## RbZn4As3 (space group P4/mmm), neutral F interstitial, 32-atom cell, from the pure elements
DFT-LDA results
remark: doubtful: it includes the strain energy of another functional's geometry
E$_{form}$: -3.03 eV

## C3 Hf4 S1 (space group #166), neutral Hf vacancy (VHf) (3-fold site), 32-atom cell, from the pure elements
r²SCAN results
E$_{form}$: 2.90 eV

## ordered Sn$_{0.5}$Ge$_{0.5}$Se (space group #156), neutral Ge vacancy (VGe) (site 2 of 3), 36-atom cell, from the pure elements
r²SCAN results
remark: doubtful
E$_{form}$: 0.15 eV

## Sc2AgGa2 (space group P4/mbm), neutral Ga vacancy, 30-atom cell, from the pure elements
GGA-PBEsol results
E$_{form}$: 1.93 eV

## hcp Hf (space group P63/mmc), neutral N interstitial, 36-atom cell, from the pure elements
r²SCAN results
E$_{form}$: -4.46 eV

## Mo1 Nb1 Se4, neutral Mo vacancy (VMo) in a sheet, 36-atom cell, from the pure elements
PET-OMAD-S (machine-learned potential) results
E$_{form}$: 5.20 eV

## Al6 Co1 Cu2 Rh1 (space group #156), neutral Rh-on-Al antisite (RhAl) (next to 6 Al, 3 Co, 1 Cu and 1 Rh), 30-atom cell, from the pure elements
r²SCAN results
E$_{form}$: 1.00 eV

## Co2 Pt1 Ti1 (space group #131), neutral H at an interstitial site (H$_{i}$), 32-atom cell, from the pure elements
MACE-MPA-0 (machine-learned potential) results
E$_{form}$: 0.04 eV